{"compound": "LiCuN", "space_group": "Pmn21", "method": "GGA-PBEsol", "density [g/cm³]": 4.516, "mean distance to the nearest neighbour [Å]": 1.931, "lattice constant a [Å]": 2.920, "lattice constant b [Å]": 4.549, "lattice constant c [Å]": 4.677, "mean distance from the Cu site to its 3 nearest neighbours [Å]": 1.914}